CuHg2InSe4 in Cm
functional: DFT (r2SCAN)
bulk modulus: 52 GPa

MgCd₂Sn in P4/mmm, using the MgAg₂Sn cell parameters
functional: DFT (r2SCAN)
mean distance to the nearest neighbour: 3.007 Å
mean distance from the Cd site to its 12 nearest neighbours: 3.015 Å

Ru₂Ge₃ in P4̄c2
functional: hybrid DFT (HSE06)
calculated smallest direct gap: 0.773 eV
measured: band gap 0.34 eV (tetragonal high-temperature phase, high-temperature phase, gap derived from resistivity, resistivity vs temperature)

HfP2O6F2 in P-3m1
functional: rVV10
shear modulus (Hill average): 30.61 GPa
Young's modulus (Hill average): 72.97 GPa
elastic constant C11: 170.8 GPa
elastic constant C12: 56.43 GPa
elastic constant C13: 18.78 GPa

Mg2CdZnO4 in P-4m2
functional: DFT (PBEsol)
remark: without LO-TO splitting
highest zone-center phonon frequency: 606 cm-1

La₂Ti₄Pd₃Rh in Amm2
functional: DFT (PBEsol)
remark: doubtful: it relaxed to a cell whose proportions differ from the given one's by over 8%
volume: 20 Å³/atom

Co₂RhNi₃Cd₆ in Immm
functional: hybrid DFT (HSE06)
density of states within about 0.4 eV of the Fermi level: 0.338 states/eV per atom
spin polarisation near the Fermi level: -5.23 %
largest spin moment on one atom: 1.973 μB

MnRh₂Ga in Fm3̄m, under uniaxial strain of +0.75% in the [001] direction
functional: BEEF-vdW
density of states within about 0.2 eV of the Fermi level: 0.698 states/eV per atom
mean Fermi velocity: 2.345 10⁵ m/s
spin polarisation near the Fermi level: 73.91 %
largest spin moment on one atom: 3.564 μB
energy relative to the unstrained cell: 0.371 meV/atom
uniaxial stress, positive in tension: 1.151 GPa

BaCd₂AuZn in I4mm
functional: DFT (PBEsol)
formation energy: -0.4 eV/atom

Rb₃Sc₂AlSb₃H₃ in R3
functional: DFT (r2SCAN)
remark: doubtful
mean electron effective mass: 1.22 m_e

HfSn₃O₈ in Pm
functional: MS0
calculated band gap: 2.8 eV

ScInSe₃ in P2₁/m
functional: r²SCAN+D3(BJ)+SOC
volume: 27 Å³/atom

SrAg₃Al₂ in P6/mmm
functional: r²SCAN+SOC
volume: 21 Å³/atom

Ga₅Al₂SbAs₆ in R3m, under uniaxial strain of +1% in the [112̄0] direction
functional: hybrid DFT (HSE06)
volume: 24 Å³/atom

ZnNbF6 in P312
functional: DFT (r2SCAN)
volume: 13 Å³/atom

CaAgZn₂ in R3m
functional: DFT (PBEsol)
elastic Debye temperature: 245.0 K